{"compound": "Si0.5Ge0.5(100), with OH on each dimer's Si and H on its Ge, on alternate sides of the row", "system": "reaction O-H* + Hf(NMe2)4 → O-Hf(NMe2)3* + HNMe2 (first ligand exchange), cell cross-section 1.22 nm² parallel to the surface", "method": "r2SCAN+rVV10", "remark": "one random arrangement of the alloy", "ΔZPE of reaction (separated reactants → separated products) [eV]": 0.04}
{"compound": "strained Si(001)-2x1:H (+1.5% in-plane, negative for compression)", "system": "reaction SiH2(g) + H* → SiH3* (insertion in a surface bond) at a surface Si atom, cell cross-section 2.44 nm² parallel to the surface", "method": "r2SCAN+rVV10", "remark": "a structure isn't fully relaxed", "zero-point correction to ΔE_rxn, from the separated reactants to the product [eV]": 0.15}